Within r²SCAN, a (010)-oriented GaCo2Fe8 surface in C2/m is found to have a work function of 3.83 eV.

PdCs2As2 in Cmcm (temperature: 300) was studied in r2SCAN+rVV10, where its LTC in the direction of easiest heat flow at room temperature from the phonon Boltzmann equation at the r2SCAN level equals 1.00 W m-1 K-1, its κ_L (avg., isotopically pure, 300 K, r2SCAN-BTE) equals 0.70 W m-1 K-1, its relative weight of four-phonon processes in the scattering of heat-conducting phonons at room temperature (r2SCAN Boltzmann transport) equals 16.0 %, its κ-weighted median phonon MFP (r2SCAN, BTE, 300 K) equals 8.2 nm, its κ_L along a at room temperature (BTE, r2SCAN) equals 0.63 W m-1 K-1 and its κ_ph(300 K) parallel to b from the Peierls–Boltzmann equation at the r²SCAN level equals 0.47 W m-1 K-1.

NaCe(SO4)2·H2O in P32 was studied in r2SCAN+U, where its theoretical minimum vertical gap between the valence and conduction bands equals 2.01 eV.

CdSc2N in P63/mmc was studied in r²SCAN, where its magnetic moment equals 0.00 μB per atom.

CaAl2Si2-type Mg2BaAs2 was studied in diffusion Monte Carlo on cohesion (with LDA's fixed nodes), where its DMC cohesive energy equals 3.29 eV atom⁻¹.

NbNiRh2 in R-3m was studied in r²SCAN, where its atomic volume equals 13.8 Å^3/atom.

Within r²SCAN, a (40-1)-oriented Ti6LaO12 surface in C2/m is found to have a work function of 4.04 eV.

KGeON in Pca21 was studied in DD-RSH-CAM with spin-orbit coupling, where its offset of the lowest direct gap above the band gap calculated with DD-RSH-CAM equals 0.01 eV.